Simulation summary

Calculations on Li2CdSnSe4 (space group No. 121) with PBEsol yield a max. Γ phonon freq. (computed cell) of 358.3 cm-1.